β-phase Ga₂O₃ (C2/m) at a doping level of 1.6×10²¹ cm⁻³ (Ta substituting for 4.17% of the Ga atoms), r2SCAN cell dimensions of the dopant-free crystal, periodic neutral dopants on 6-coordinate sites with O ligands, local point group m, spin-orbit effects excluded | LAK on r²SCAN geometries (remark: not checked against measurements) | fraction of the conduction band edge state on tantalum: 21 % | minority-spin CBM minus majority-spin CBM: 0.141 eV
α-Ga2O3 (R-3c) with Ta on 3.12% of the Ga sites (1.3×10²¹ cm⁻³), periodic array of neutral dopants, at the undoped r2SCAN lattice, site symmetry 1, no spin-orbit coupling | TASK on r²SCAN geometries (remark: not checked against measurements; another form is close in energy, and other methods may prefer it; dopant states pin the Fermi level, so the carrier count is an estimate) | fraction of the conduction band edge state on tantalum: 1.0 % | minority-spin CBM minus majority-spin CBM: 0.033 eV